[r²SCAN] Cr1 Cu1 F6 K1 (P-1): largest atomic moment = 2.36 μB, magnetisation = 0.18 T, lead of parallel spins over the best other order = 4 meV per magnetic atom
[r2SCAN+U] F6 Ni1 V1 (P-1): largest atomic moment = 1.75 μB, magnetisation = 0.00 T, lead of parallel spins over the best other order = -8 meV per magnetic atom
[r2SCAN+U] Ce3 O10 U2 (C2/m): largest atomic moment = 1.01 μB, magnetisation = 0.23 T, size of the spin polarisation at Fermi level = 100 %, lead of parallel spins over the best other order = 6 meV per magnetic atom
[r²SCAN] Cu1 Fe2 Na1 Se4 (P2_1): largest atomic moment = 3.45 μB, magnetisation = 0.00 T, lead of parallel spins over the best other order = -435 meV per magnetic atom
[r²SCAN] Ni1 O6 Pb2 Te1 (C2/m): largest atomic moment = 1.66 μB, magnetisation = 0.00 T, lead of parallel spins over the best other order = -31.9 meV per magnetic atom
[r2SCAN+U] Ba3 Fe1 O7 Sb1 (I4mm): largest atomic moment = 3.85 μB, magnetisation = 0.00 T, lead of parallel spins over the best other order = -170 meV per magnetic atom
[r2SCAN+rVV10] Cr3 Li3 Mn2 S8 (P-3m1): largest atomic moment = 4.26 μB, magnetisation = 0.42 T, lead of parallel spins over the best other order = -73 meV per magnetic atom
[r2SCAN+U] Cr1 Mn3 O8 (P1): largest atomic moment = 2.68 μB, magnetisation = 0.00 T, lead of parallel spins over the best other order = -14 meV per magnetic atom
[r2SCAN+U+rVV10] MnO(OH) (Cc): largest atomic moment = 3.33 μB, magnetisation = 0.00 T, lead of parallel spins over the best other order = -8 meV per magnetic atom
[r2SCAN+U+rVV10] molybdenum trichloride (MoCl3) (P6_3/mcm): largest atomic moment = 2.09 μB, magnetisation = 0.00 T, lead of parallel spins over the best other order = -144.5 meV per magnetic atom
[r²SCAN] Eu1 I1 O6 Zn1 (P312): largest atomic moment = 6.01 μB, magnetisation = 0.60 T, lead of parallel spins over the best other order = 2 meV per magnetic atom
[GGA-PBE] Ce2Ir6B3 (P-6m2): largest atomic moment = 0.55 μB, magnetisation = 0.09 T, size of the spin polarisation at Fermi level = 31 %, lead of parallel spins over the best other order = 10 meV per magnetic atom
[r²SCAN] As1 Ni1 Sc4 (P2_1/m): largest atomic moment = 0.26 μB, magnetisation = 0.12 T, size of the spin polarisation at Fermi level = 35 %, lead of parallel spins over the best other order = 9 meV per magnetic atom
[r²SCAN] Gd1 Lu1 Pb1 (P6_3/mmc): largest atomic moment = 7.46 μB, magnetisation = 1.21 T, size of the spin polarisation at Fermi level = 30 %, lead of parallel spins over the best other order = 146 meV per magnetic atom
[r2SCAN+U] Ni1 O4 Te1 (Pnc2): largest atomic moment = 1.70 μB, magnetisation = 0.00 T, lead of parallel spins over the best other order = -13 meV per magnetic atom
[r²SCAN] Ba1 Cu1 Hg1 O4 Sr1 (P4mm): largest atomic moment = 0.48 μB, magnetisation = 0.00 T, lead of parallel spins over the best other order = -53 meV per magnetic atom